Simulation summary

orthorhombic RbTlTaSBr5 (Imm2) by r2SCAN (remark: doubtful) => hole mass (harmonic mean over directions) 1.274 m_e
monoclinic Ag2SiS3 (P21/c), platinum replacing silver (4-fold site), doped with 12.5% platinum by r²SCAN+D3(BJ) => net spin moment of the cell 1 μB, largest spin moment on one atom 0.411 μB
monoclinic TiMoSe4 (Cm) by TM => density of states within about 0.4 eV of the Fermi level 0.608 states/eV per atom
orthorhombic MnNiCo6B4 (Amm2) by PBEsol+DMFT => largest lasting moment of a d shell in the paramagnet 2.454 μB, largest instantaneous moment of a d shell 2.929 μB